{"formula": "AcTcO₄Br", "sg": "C2/m", "xc": "DFT-HSE06", "calculated least direct gap [eV]": 1.91}
{"formula": "Tl3VO4", "sg": "Imm2", "xc": "DFT-HSE06", "calculated least direct gap [eV]": 3.58, "calculated band gap with spin-orbit coupling [eV]": 3.23, "calculated least direct gap with spin-orbit coupling [eV]": 3.44}
{"formula": "Cr2P4O13", "sg": "P21/c", "xc": "DFT-HSE06", "calculated least direct gap [eV]": 4.71}
{"formula": "BiCdSe₂Br", "sg": "Pnma", "xc": "DFT-HSE06", "calculated least direct gap [eV]": 2.20, "calculated band gap with spin-orbit coupling [eV]": 1.68, "calculated least direct gap with spin-orbit coupling [eV]": 1.68}
{"formula": "tin thiohypodiphosphate", "sg": "R3̄", "xc": "DFT-HSE06", "calculated least direct gap [eV]": 2.38, "calculated band gap with spin-orbit coupling [eV]": 2.07, "calculated least direct gap with spin-orbit coupling [eV]": 2.35}
{"formula": "Sr₃Mn₂Cu₂As₄", "sg": "P3̄m1", "xc": "DFT-HSE06", "calculated least direct gap [eV]": 1.27}
{"formula": "Li₂UZrO₆", "sg": "R3", "xc": "DFT-HSE06", "calculated least direct gap [eV]": 3.93, "calculated band gap with spin-orbit coupling [eV]": 3.63, "calculated least direct gap with spin-orbit coupling [eV]": 3.66}
{"formula": "BaCaZnS₃", "sg": "Cmcm", "xc": "DFT-r2SCAN", "calculated least direct gap [eV]": 2.71}
{"formula": "barium trimolybdate", "sg": "P2₁/c", "xc": "DFT-HSE06", "calculated least direct gap [eV]": 3.81, "calculated band gap with spin-orbit coupling [eV]": 3.76}
{"formula": "TlCdSbCl₆", "sg": "P312", "xc": "DFT-HSE06", "calculated least direct gap [eV]": 3.90, "calculated band gap with spin-orbit coupling [eV]": 3.50, "calculated least direct gap with spin-orbit coupling [eV]": 3.75}
{"formula": "Rb₄Ru₂OCl₁₀", "sg": "I4/mmm", "xc": "DFT-HSE06", "calculated least direct gap [eV]": 1.61, "calculated band gap with spin-orbit coupling [eV]": 1.55}
{"formula": "Ba3PuO6", "sg": "P21/c", "xc": "DFT-HSE06", "calculated least direct gap [eV]": 2.87}
{"formula": "PbMgI₄", "sg": "C2/m", "xc": "DFT-HSE06", "calculated least direct gap [eV]": 3.50, "calculated band gap with spin-orbit coupling [eV]": 2.52, "calculated least direct gap with spin-orbit coupling [eV]": 2.72}
{"formula": "magnesium cobalt pyrophosphate", "sg": "C2", "xc": "DFT-HSE06", "calculated least direct gap [eV]": 5.05}
{"formula": "Sr₂CeZnS₅", "sg": "Cmc2₁", "xc": "DFT-r2SCAN", "calculated least direct gap [eV]": 0.92}
{"formula": "Na₂Sn₃Br₈", "sg": "C2/m", "xc": "DFT-HSE06", "calculated least direct gap [eV]": 3.12, "calculated band gap with spin-orbit coupling [eV]": 3.05, "calculated least direct gap with spin-orbit coupling [eV]": 3.05}
{"formula": "Rb₃Ag(PO₄)₂", "sg": "P1̄", "xc": "DFT-HSE06", "calculated least direct gap [eV]": 2.26, "calculated band gap with spin-orbit coupling [eV]": 2.16}
{"formula": "Rb₂TlInF₆", "sg": "Fm3̄m", "xc": "DFT-HSE06", "calculated least direct gap [eV]": 5.40, "calculated band gap with spin-orbit coupling [eV]": 4.79, "calculated least direct gap with spin-orbit coupling [eV]": 5.30}
{"formula": "Cu(NO3)2", "sg": "Pmn21", "xc": "DFT-HSE06", "calculated least direct gap [eV]": 3.96}
{"formula": "sulfur dichloride", "sg": "P2₁2₁2₁", "xc": "DFT-HSE06", "calculated least direct gap [eV]": 3.31, "calculated band gap with spin-orbit coupling [eV]": 3.25}
{"formula": "Y2CuAuO4", "sg": "P-6m2", "xc": "DFT-HSE06", "calculated least direct gap [eV]": 3.78, "calculated band gap with spin-orbit coupling [eV]": 3.52, "calculated least direct gap with spin-orbit coupling [eV]": 3.54}
{"formula": "CsSrCrO₄", "sg": "P2₁/m", "xc": "DFT-HSE06", "calculated least direct gap [eV]": 2.29}
{"formula": "Cs2Zn5(HPO4)6·4H2O", "sg": "P-1", "xc": "DFT-HSE06", "calculated least direct gap [eV]": 6.47, "calculated band gap with spin-orbit coupling [eV]": 6.40}
{"formula": "K2Bi2SeS3", "sg": "P1", "xc": "r2SCAN+rVV10", "calculated least direct gap [eV]": 1.71, "calculated band gap with spin-orbit coupling [eV]": 1.22}